Calculated properties

Calculations on Sc on the Zr site paired with F on the O site (Sc_Zr–F_O) in monoclinic ZrO2 (charge +1, spin 1/2, on the O site with 3 Zr at a mean 2.09 Å, about C1 symmetry, nucleus: Zr with 7 O at 2.05 to 2.24 Å, 2.19 Å from the atom with the most spin) with PBEsol on HSE06 geometries yield a quadrupole coupling eQVzz/h of ⁹¹Zr of -20.6 MHz and a net spin on the atom (in its Voronoi cell) of -0.012 electrons. With PBEsol on HSE06 geometries, we obtain for W on the Hf site paired with La on the Zr site (W_Hf–La_Zr) in ordered Hf0.5Zr0.5O2 in Pc, #7 (polar orthorhombic phase, Hf and Zr in alternate (001) planes, charge -2, spin 3/2, about C1 symmetry, nucleus: Zr with 7 O at 2.05 to 2.25 Å, 3.38 Å from the atom with the most spin) (remark: not checked against measurements) a quadrupole coupling eQVzz/h of ⁹¹Zr of -16.8 MHz.